crystal  symmetry  system  theory  remark  result
WMo2O6  P42/mnm  -  r2SCAN+U  -  magnetic moment per atom 0.00 μB/atom
BiMnSnO5  Pbam, No. 55  -  r2SCAN+U  -  theoretical E_g 1.78 eV
PbBi3Sb6  R3m, No. 160  start: r²SCAN  G0W0@r2SCAN  -  G0W0 quasiparticle lifetime of electrons 2 eV above the Fermi level 17.8 fs; G₀W₀ IMFP for 2 eV electrons 14.9 nm; G0W0 quasiparticle lifetime of holes 2 eV below the Fermi level 7.9 fs; inelastic scattering length of holes at 2 eV in the G0W0 approximation 5.5 nm; G₀W₀ IMFP for 5 eV electrons 1.8 nm
Sr5Cu2O8  I4/mmm, No. 139  -  r2SCAN+U  -  magnetic moment per atom 0.00 μB/atom
Al4As2S3  Pca21, No. 29  -  DFT-r2SCAN  -  E_form -0.95 eV/atom
Sc3P2S  P-3m1, No. 164  spin-orbit: if heavy  DFT-r2SCAN  -  r2SCAN resistivity of a square wire of width 8 nm at room temperature, including any spin-orbit correction 36.3 μΩ cm
Mg2Ti2XeF14  P-1, No. 2  -  DFT-HSE06  relaxed again into space group C2/m, with a volume 9% larger than its try's  dominant Raman peak frequency from the HSE06 hybrid functional 528 cm-1; HSE06 Raman efficiency of the most intense line above 50 cm⁻¹ 44.0 10⁻⁹ per cm and steradian; HSE06 Raman efficiency summed over all non-longitudinal modes above 50 cm⁻¹ 133.2 10⁻⁹ per cm and steradian; fraction of the total integrated Raman intensity in the strongest peak (HSE06) 33 %; maximum phonon frequency ω_max at Γ (HSE06, no NAC) 721 cm-1
SrGa2O4  Pnma  (100) surface  DFT-r2SCAN  -  E_surf 1.04 J/m2
Ag2ZnSiTe4  I-4, No. 82  -  r2SCAN+rVV10  -  compression modulus 50 GPa
CuB3SeS3  C2/m, No. 12  (001)-oriented surface  DFT-r2SCAN  -  E_surf 0.51 J/m2
delafossite AuAlO2  R-3m, No. 166  (01-12)-oriented surface  DFT-r2SCAN  -  E_surf 1.01 J/m2
bismuth(III) carbonate (Bi2(CO3)3)  Cm, No. 8  -  HSE06 with spin-orbit coupling  -  energy gap E_g from the HSE06 hybrid functional with spin–orbit interaction 3.71 eV; valence-band-edge spin splitting calculated with HSE06 3 meV; HSE06 spin splitting at the conduction band minimum 45 meV; CBM k-linear spin-splitting strength (HSE06+SOC) 0.31 eV Å; proportion of Rashba-type spin texture at the CB edge calculated with HSE06 42 %; proportion of conduction band edge spin polarization along one axis, HSE06 hybrid functional 73 %